Calculated properties

[Ni(C2H2N3)(C2H3N3)(H2O)4]+ in water (octahedral, triplet, ligand bound by 2 ring N, protonated at ring N; ligand, in any protonation state: 1,2,4-triazole) was studied in ωB97M-V/SMD//B3LYP-D4 with no outer waters, where its IAO net charge q(Ni) equals 1.36 e, its q_IAO(C2H3N3 ligand) equals 0.18 e, its q_IAO(C2H2N3 ligand) equals -0.75 e, its mean q_IAO per H₂O ligand equals 0.05 e, its q_IAO(most positive H) equals 0.431 e and its spin population on Ni equals 1.75.